| Compound | System | Functional | Remark | Photon energy at which the O K-edge absorption cross section first reaches 0.25 Mb [eV] | Intensity-weighted mean energy of the O K-edge absorption (528–548 eV) [eV] | Oxygen K-shell absorption peak energy E_p (only peak) [eV] |
|---|---|---|---|---|---|---|
| amorphous InGaZnO4 (cooled at 270 K/ps) | O atom (neighbours Ga at 1.83 Å (which has 4 O), Ga at 1.93 Å (5 O), Zn at 1.95 Å (4 O)), defect-free, quenched sample 4, 1 eV broadening, energy scale calibrated to ZnO's measured peak | r2SCAN with a full core hole | such values missed their lab check; a learned potential made the glass | 532.58 | 538.47 | 535.2 |